DFT results

## CeRbTe4 (space group P4/nbm)
r2SCAN+rVV10 results
VB1–VB2 splitting in the spin channel of the VBM: 0.00 eV

## TiZrSr2O6 (space group I4/m)
r2SCAN results
magnitude of CQ(Zr): 1.29 MHz
highest NQR transition frequency for Zr: 0.388 MHz
titanium electric field gradient (Vzz): 0.35 ×10²¹ V/m²
η of the EFG at Ti: 0.00
magnitude of CQ(Ti): 2.09 MHz
highest NQR transition frequency for Ti: 0.449 MHz

## AuNaF5 (space group P-1)
r2SCAN shifted to the HSE06 gap results
n∞: 1.67
high-frequency dielectric constant ε∞: 2.79
index of refraction n for 589 nm light: 1.71
birefringence Δn at long wavelengths: 0.105
double refraction for 589 nm light: 0.107
Abbe no.: 25

## PuAgNaBr6 (space group P-31c)
r2SCAN+U results
mean energy of the filled bromine 4p states measured from the valence band edge: -1.78 eV

## LaSr5Se6 (space group C2/m)
r2SCAN+rVV10 results
ε2^inter(0.5 eV): 0.21
ε2^inter(0.75 eV): 0.08
ε2^inter(1 eV): 0.25
ε2^inter(1.25 eV): 0.61
ε2^inter(1.5 eV): 0.27
ε2^inter(2 eV): 0.21

## MgPbKCl6 (space group P-31c)
r2SCAN+rVV10 shifted to the HSE06 gap results
computed absorption onset relative to the band gap: 0.06 eV
direct optical absorption onset E_onset at 10 μm⁻¹: 0.94 eV
589 nm absorption coefficient due to k-conserving transitions: 0.91 per μm
theoretical maximum power conversion efficiency of a 0.5 μm thick solar cell from direct absorption: 8.2 %

## Y2Pd6P (space group Fm-3m)
r2SCAN results
unscreened plasma frequency: 3.65 eV
root-mean-square Fermi velocity: 4.86 ×10⁵ m/s
bulk resistivity × electron mean free path: 20.5 ×10⁻¹⁶ Ω m²

## Nb5Ta2Ti4 (space group P-1)
r2SCAN results
volume: 17.7 Å3/atom

## VAg2RbBr6 (space group P1)
r2SCAN+U+rVV10 results
shortest V–Br bond length: 2.52 angstrom
shortest Ag–Br bond length: 2.78 angstrom
shortest Rb–Br bond length: 3.25 angstrom

## Pt2Ca2Si (space group C2/c)
r2SCAN results
unscreened plasma frequency: 3.70 eV
root-mean-square Fermi velocity: 5.08 ×10⁵ m/s
bulk resistivity × electron mean free path: 19.7 ×10⁻¹⁶ Ω m²
minimum plasma frequency: 2.12 eV
plasma frequency along the direction where it is highest: 5.64 eV
figure of merit ρλ along the optimal transport axis: 9.21 ×10⁻¹⁶ Ω m²

## ordered Hf2.5Zr0.5N2 (space group C2/m)
r2SCAN results
computed band-gap energy: 0.00 eV

## Co7Fe (space group Immm)
r2SCAN results
ε2^inter(0.5 eV): 48
ε2^inter(0.75 eV): 24
ε2^inter(1 eV): 16
ε2^inter(1.25 eV): 8.5
ε2^inter(1.5 eV): 5.9
ε2^inter(2 eV): 11